bilayer of MoSiGeN4 (N-Si-N-Mo-N-Ge-N from the bottom) on MoSiGeN4 (N-Ge-N-Mo-N-Si-N from the bottom) in AbBcBbA AcCbCcA stacking, registry given bottom first, anions in caps by r²SCAN+rVV10 (remark: not checked against measurements) → E − E(AbBcBbA BaAcAaB) 92.31 meV per unit cell, interlayer spacing d (between the facing atomic planes) 3.485 Å